Compound & Symmetry & Functional & Reflectance (450 nm) [%] & Reflectance (550 nm) [%] & Reflectance (633 nm) [%] & Reflectance (650 nm) [%] \\
\hline
CrPt$_8$ & #139 & r2SCAN & 65 & 70 & 72 & 73 \\
PdSb$_2$Y & #129 & r2SCAN & 48 & 42 & 56 & 58 \\
MoNb$_3$Ta & #8 & r2SCAN & 57 & 58 & 59 & 59 \\
ordered YPt$_2$Sn$_{0.5}$Si$_{1.5}$ & #115 & r2SCAN & 38 & 51 & 48 & 47 \\
InOTiZr$_2$ & #123 & r2SCAN & 53 & 58 & 56 & 57 \\
Sc4GeAsS2 & P2/m & r2SCAN & 36 & 40 & 39 & 39 \\
CaIn$_4$Pd$_2$Y & #38 & r2SCAN & 54 & 53 & 56 & 57 \\
GaRhRuTa & #119 & r2SCAN & 52 & 50 & 48 & 48 \\
Al$_5$Sr$_3$ & #194 & r2SCAN & 53 & 53 & 55 & 54 \\
N$_5$O$_2$Zr$_5$ & #12 & r2SCAN & 27 & 23 & 23 & 23 \\
CRhV$_2$ & #160 & r2SCAN & 61 & 62 & 67 & 67 \\
Ga$_5$Rh$_3$Sr$_2$ & #72 & r2SCAN & 49 & 55 & 60 & 61 \\
CaZnGa6 & P4/mmm & r2SCAN & 64 & 66 & 64 & 63 \\
RhRu$_2$Y$_5$ & #140 & r2SCAN & 56 & 53 & 55 & 55 \\
CuLaPd$_4$Zn$_2$ & #166 & r2SCAN & 50 & 59 & 62 & 63 \\
TiTaAlC & P-3m1 & r2SCAN & 44 & 43 & 49 & 51 \\
AgMg$_2$Zn & #47 & r2SCAN & 87 & 84 & 86 & 86 \\
Cl$_2$CrFK & #123 & r2SCAN+U & 5 & 16 & 14 & 13 \\
Rh$_4$YZn$_3$ & #123 & r2SCAN & 49 & 51 & 53 & 53 \\
La$_6$P$_3$S$_2$Te & #12 & r2SCAN+rVV10 & 27 & 23 & 15 & 13 \\
InNb$_2$Ti & #123 & r2SCAN & 57 & 57 & 58 & 58 \\
Al$_5$CaPt & #123 & r2SCAN & 52 & 63 & 61 & 60 \\
RuAgP & P4/nmm & r2SCAN & 53 & 57 & 51 & 50 \\
La2AgC & Cmcm & r2SCAN & 44 & 53 & 51 & 51 \\
CuPt$_6$Zn$_{10}$ & #162 & r2SCAN & 55 & 65 & 75 & 77 \\
F$_7$Pb$_2$Rb & #65 & r2SCAN & 3 & 2 & 24 & 27 \\
Ca2Pd4GaAs3 & P-4m2 & r2SCAN & 34 & 57 & 63 & 64 \\
LaRhCuSn2 & P4/nmm & r2SCAN & 49 & 54 & 55 & 55 \\
Co$_9$Ta$_2$V & #123 & r2SCAN & 65 & 63 & 63 & 63 \\
CdCs$_2$F$_5$ & #123 & r2SCAN & 53 & 16 & 6 & 5 \\
Au$_4$SnSr$_2$Zn$_3$ & #115 & r2SCAN & 73 & 71 & 71 & 71 \\
As & #64 & r2SCAN+rVV10 & 45 & 42 & 40 & 40 \\